MgZnSSe [Cm], P substituting for Se (next to 4 Zn), 16.7% P | LDA | calculated widest gap near the Fermi level 1.662 eV | calculated gap between filled and empty levels 0.000 eV
Ba2HfO6Zr [#225] | r2SCAN | calculated widest gap near the Fermi level 3.912 eV | calculated gap between filled and empty levels 3.912 eV
Pb3SSe2 [#11], neutral Pb vacancy (next to 3 S and 3 Se), 24-atom cell | TASK | calculated widest gap near the Fermi level 1.580 eV | calculated gap between filled and empty levels 0.000 eV
ordered In0.5Ga0.5F3 [#163], neutral F vacancy, 48-atom cell | PBEsol | calculated widest gap near the Fermi level 3.964 eV | calculated gap between filled and empty levels 0.000 eV
zinc-blende AsIn, In-site Te, 1 in 16 | HSE06 | calculated widest gap near the Fermi level 0.480 eV | calculated gap between filled and empty levels 0.000 eV [experimental value: undoped AsIn (cubic, F-43m): band gap = 0.35 eV (293 K)]
La3O6Y [#148], O-site P (site 1 of 2), 1 in 24 | HSE06 | calculated widest gap near the Fermi level 2.115 eV | calculated gap between filled and empty levels 1.547 eV | net spin moment of the cell 1 μB | largest spin moment on one atom 0.532 μB
GeO4Zr [#88], Ge-site P, 1 in 10 | HSE06 | calculated widest gap near the Fermi level 3.895 eV | calculated gap between filled and empty levels 1.068 eV | net spin moment of the cell 1 μB | largest spin moment on one atom 0.226 μB
alpha-AgGaO2 [#166] | PBE0 | calculated widest gap near the Fermi level 2.748 eV | calculated gap between filled and empty levels 2.748 eV [experimental value: band gap = 2.38 eV (α, delafossite)]